Simulation summary

With MACE-MPA-0+D3(BJ) (machine-learned potential), we obtain for an atomically thin sheet of copper metagermanate (CuGeO3) (No. 12) (2 layers thick) (remark: not the ground state) a cleaving energy of 0.59 J m-2.

Calculations on TiMo3Si2C6 (P3m1) with DFT (PBEsol) yield a density of states within about 0.4 eV of the Fermi energy of 0.423 states/eV per atom.

With HSE06 hybrid DFT, we obtain for Ca1 Co2 P2 (No. 129) a density of states within about 0.2 eV of the Fermi energy of 0.280 states/eV per atom.

Calculations on In2 Mg1 Se2 Te2 (No. 5) with PET-OMat-S (machine-learned potential) yield a modulus of rigidity (Hill average) of 13.31 GPa, a VRH Young's modulus of 33.59 GPa, a ν_H of 0.262, an isotropic aggregate V_P of 2.948 km s⁻¹, a transverse sound velocity v_t of the polycrystalline aggregate of 1.674 km s⁻¹ and an elastic-constant Debye temperature T_D of 172.2 K.

Calculations on a (10-11) film of LaCu2P2 (about 12 Å thick (on the ordered crystal's own axes), with Gd for the outermost La) with r2SCAN meta-GGA yield a density of states within about 0.2 eV of the Fermi energy of 0.532 states/eV per atom, a spin polarisation near the Fermi level of -1.89 % and a maximum local spin moment of 6.809 Bohr magnetons.

Calculations on a Bi atom occupying a Sb lattice site in ordered CaAuP0.5Sb0.5 (No. 156) (1 out of 9) with rev-vdW-DF2 (remark: doubtful) yield a density of states within about 0.4 eV of the Fermi energy of 0.271 states/eV per atom.

With vdW-DF-C09, we obtain for Se4 Ti5 (No. 87) a density of states within about 0.4 eV of the Fermi energy of 0.784 states/eV per atom.

Calculations on P substituting for S (site 1 of 2) in Sc4SeS3 (Cmmm) (1 in 12) with HSE06 hybrid DFT yield a density of states within about 0.4 eV of the Fermi energy of 0.367 states/eV per atom.

With rVV10, we obtain for a (100)-oriented Ca1 Rh2 Si2 surface (No. 139) (film thickness 4.0 Å) a surface formation energy of 1.69 J m-2.

Calculations on Ag1 Ti12 Zn3 (No. 123) with DFT (PBEsol) yield a density of states within about 0.4 eV of the Fermi energy of 1.296 states/eV per atom.

With PBEsol+SOC, we obtain for a neutral Mg-on-In antisite in In1 Mg3 (No. 194) (24-atom simulation cell) a density of states within about 0.4 eV of the Fermi energy of 0.425 states/eV per atom.

Calculations on the (100) surface of MgCdS2 (Pna21) (10.6 Å film) with HSEsol yield an IP of 6.87 eV.

Calculations on a neutral Fe vacancy defect (site 5 of 6) in Fe13 Ga9 (No. 12) (44-atom supercell, Fe-rich conditions) with r2SCAN meta-GGA yield a formation energy E_f of 0.54 eV.

With r2SCAN+SOC, we obtain for SnCoGe (F-43m) a density of states within about 0.4 eV of the Fermi energy of 0.561 states/eV per atom.

Calculations on a (100) thin film of Au2 Sc2 Zn3 (around 9 Å in thickness, indices relative to the ordered structure's axes, outermost Au exchanged for Cu) with HISS yield a work function φ of 3.60 eV.

With DFT (PBEsol), we obtain for Fe1 La2 Mg1 S1 Se5 (No. 1) a net spin moment of 0.15 Bohr magnetons per atom.

Calculations on a P atom occupying a Sb lattice site (6-fold site) in a sheet of ordered BiSbS1.5Se1.5 (1 out of 12) with HSE06 hybrid DFT yield a calculated largest spacing between adjacent energy levels near the Fermi level of 1.562 eV and a calculated E_LUMO − E_HOMO of 1.562 eV.

Calculations on a neutral O interstitial in TiAgF6 (P-1) (32-atom cell) with PBE0 yield a calculated E_LUMO − E_HOMO of 3.077 eV, a total spin moment m_s of the cell of 4 Bohr magnetons and a maximum local spin moment of 0.704 Bohr magnetons.

With PET-OMat-S (machine-learned potential), we obtain for Sb substituting for Bi in Ga2SnBi2 (I4/mmm) (1 in 10) a substitutional energy of -0.05 eV.

With HSE12s, we obtain for the neutral Au self-interstitial in Au2 Si2 Y1 (No. 139) (25-atom simulation cell) a density of states within about 0.4 eV of the Fermi energy of 0.215 states/eV per atom.

Calculations on Mg1 Pd5 Te1 (No. 123) with r2SCAN meta-GGA yield a density of states within about 0.4 eV of the Fermi energy of 0.288 states/eV per atom.

With HSE03, we obtain for the (100) surface of CsSbF4 (C2) (7.5 Å film) a calculated VBM–CBM gap of 5.43 eV.

With HSE06 hybrid DFT, we obtain for a Cr atom occupying a Ni lattice site in Ba3 Ni1 O4 (No. 167) (1 out of 4) a calculated E_LUMO − E_HOMO of 1.411 eV, a total spin moment m_s of the cell of 8 Bohr magnetons and a maximum local spin moment of 1.709 Bohr magnetons.

Calculations on a neutral Sn-on-Pd antisite in Au1 La1 Pd1 Sn2 (No. 129) (supercell size: 30 atoms, reference: pure elements) with MACE-MPA-0 (machine-learned potential) yield a formation energy E_f of 1.94 eV.